First-principles data

| Compound | Symmetry | System | Theory | Result |
|---|---|---|---|---|
| LuFe4Al8 | I4/mmm | neutral iron-site vacancy, 26-site supercell | PBEsol+DMFT | maximum long-time d-shell magnetic moment in the paramagnetic phase 1.187 μ_B; largest equal-time local magnetic moment of any d shell 1.982 μ_B |
| Cs5AuBr4 | I4/mmm | - | PBEsol | lowest Γ-point phonon frequency excluding acoustic modes (imaginary reported as negative) 12.99 cm⁻¹ |
| Ti12InSn3 | Pmmm | neutral tin-site vacancy (site 1 of 2), 32-site supercell | r2SCAN | DOS within ~0.4 eV of E_F 1.475 states/eV per atom |
| YZr2Pt9 | P4/mmm | - | OFR2 | DOS within ~0.4 eV of E_F 0.364 states/eV per atom |
| Mn4FeNi15 | P4/mmm | - | PET-OMat-S (machine-learned potential) | Hill-averaged shear modulus G_H 91.50 GPa; Young's modulus (Voigt–Reuss–Hill average) 233.8 GPa; stiffness matrix element C11 245.3 GPa; stiffness matrix element C12 139.4 GPa; stiffness matrix element C13 140.4 GPa; stiffness matrix element C33 245.6 GPa |
| SnSb2Te4 | R-3m | cobalt substitutional on tin, sublattice concentration 1/4 | r2SCAN+rVV10 | a-axis lattice constant 4.294 angstrom; c lattice constant 41.16 angstrom; mean distance between the dopant and its 6 nearest neighbours 2.840 angstrom; per-atom volume change ΔV/V_0 -3.941 % |
| ZrMn6AlSn5 | P-6m2 | antimony substitutional on tin (site 2 of 4), with 20% antimony | r2SCAN | DOS within ~0.4 eV of E_F 0.562 states/eV per atom; degree of spin polarisation around E_F -8.75 %; total spin moment per cell 14.54 μ_B; largest local magnetic moment (spin contribution) 2.806 μ_B |
| RuRh4Ni | Pm | - | PBEsol | calculated energy band gap 0.00 eV |